First-principles data

vanadium diselenide, 2D sheet by r²SCAN (remark: doubtful: the average over energy may be far from the value at the Fermi level itself, and can even change the other way) => spin polarisation of the electronic states near the Fermi level 69.13 %
CuIn2PS2 in I-4m2, no. 119 by GGA-PBEsol => lattice parameter a 4.016 Å, unit-cell edge length c 16.59 Å, mass per unit volume 4.820 g cm⁻³, average nearest-neighbor distance 2.408 Å, minimum distance between any two atoms 2.307 Å
S3SeSn2, neutral S monovacancy in a sheet, 36-atom cell by GGA-PBE => thickness excluding van der Waals radii 3.558 Å, mean radial displacement of the defect's first coordination shell (positive outward) 0.129 Å, maximum atomic displacement in the host lattice 0.584 Å
O4SiSn(010) in Cmmm, no. 65, 9.7 Å film by LAK (remark: doubtful: it includes the strain energy of another functional's geometry) => surface energy σ 1.54 J m-2
MgO6Zn5 in R3, no. 146, Cu substitutional on Zn (site 3 of 3), 1 in 10 by GGA-PBE => lattice parameter a 5.695 Å, unit-cell edge length c 15.82 Å, doped-site bond distance d_avg, averaged over the 4 nearest neighbours 2.009 Å, change in average atomic volume -0.176 %
MoS2Se2V in P-6m2, no. 187 by rev-vdW-DF2 => lattice parameter a 3.230 Å, unit-cell edge length c 12.53 Å
C2NbTa in P4/mmm, no. 123 by PET-MAD-S 1.6 (machine-learned potential) => bulk modulus 237 GPa
MgCd4Se5 in I-4m2 by GGA-PBEsol => heat of formation -0.69 eV/atom
MoSe4W in Pmmn, no. 59, 2D sheet, 2 layers by r²SCAN+rVV10 => ionization potential 5.23 eV
TiIrO4 in Cmmm, neutral Ir-on-Ti antisite, 24-atom cell, from the pure elements by MACE-MPA-0 (machine-learned potential) => formation energy E_f 6.27 eV
FeNi2Ti2Zr(010) in P21/m, no. 11, 8.2 Å film by MACE-MPA-0 (machine-learned potential) (remark: doubtful) => surface energy σ 1.97 J m-2
ferroelectric lithium niobate(11-20) in R3c, no. 161, 7.7 Å film by GGA-PBEsol => ionization potential 7.21 eV